amorphous SiO2 with 4.1 OH per nm², reaction O-[C2H6ClSi]* + Hf(NMe2)4 → O-Hf(NMe2)3* + [C2H6ClSi]NMe2 (Hf(NMe2)4 = tetrakis(dimethylamido)hafnium) at a full inhibitor layer of dichlorodimethylsilane (bound by SiMe2Cl2 + H* → SiC2H6Cl* + HCl; 2.8 per nm²), less one molecule per cell,, 1.45 nm² cell, gas at 10 Pa by transition-state theory on r2SCAN+rVV10 (remark: not checked against measurements; from a constrained structure, not a true saddle; one patch of a glass that a learned potential made; the slab has a lower form; the true top may be higher; with estimated vibrations) -> lg(r$_{net}$ / s⁻¹) per site, competing pathways excluded, T = 150 °C -5.7, lg(r$_{net}$ / s⁻¹) per site, competing pathways excluded, T = 250 °C -5.7, lg(r$_{net}$ / s⁻¹) per site, competing pathways excluded, T = 350 °C -5.6